| Compound | Symmetry | System | Method | Remark | Result |
|---|---|---|---|---|---|
| potassium sodium tantalum oxide (KNaTa<sub>2</sub>O<sub>6</sub>) | Fm-3m | (100) slab | r2SCAN | may be polar | surface energy 1.28 J/m2 |
| BaPdPtTlIn | P4/nmm | - | r2SCAN | - | enthalpy of formation -0.63 eV per atom |
| calcium titanium tin oxide (CaTi<sub>4</sub>Sn<sub>3</sub>O<sub>12</sub>) | Pmmn | - | r2SCAN | - | magnetic moment per atom 0.00 μ_B/atom |
| intermetallic Ba<sub>2</sub>Mg<sub>2</sub>Bi<sub>3</sub> | C2/m | - | r²SCAN+rVV10 | - | modulus of rigidity 22 GPa; elastic modulus 54 GPa |
| mercury beryllium selenide (HgBe<sub>3</sub>Se<sub>4</sub>) | I-42m | - | DD-r²SCANH with spin-orbit coupling | - | theoretical bandgap energy 3.05 eV |
| (301)-oriented intermetallic KBa<sub>12</sub>Ir<sub>4</sub> surface | Im-3 | - | r²SCAN+rVV10 | - | surface energy 0.41 J/m2 |
| magnesium aluminum hafnium nitride (MgAl<sub>2</sub>HfN<sub>4</sub>) | R-3m | - | r2SCAN | - | enthalpy of formation -1.50 eV per atom |
| intermetallic Sr<sub>5</sub>Pt<sub>6</sub>Ga<sub>6</sub> | Im-3m | - | r2SCAN | - | mass density 8.96 g/cm3; cohesive energy 4.33 eV per atom; N(E<sub>F</sub>) 0.609 per eV per atom |
| Sc3CO2 | Immm | - | r2SCAN | - | enthalpy of formation -2.56 eV per atom |
| Sc<sub>2</sub>Hf<sub>2</sub>Zr<sub>3</sub>NbN<sub>8</sub> | Cmmm | - | LDA | - | atomic volume 11.1 Å³ per atom |
| LiTa2S6 | P-31m | (0001) surface | r²SCAN+D4 | - | WF 6.66 eV |
| ScZrFe<sub>2</sub>RuAl | Cmc2<sub>1</sub> | - | r2SCAN | - | magnetic moment per atom 0.00 μ_B/atom |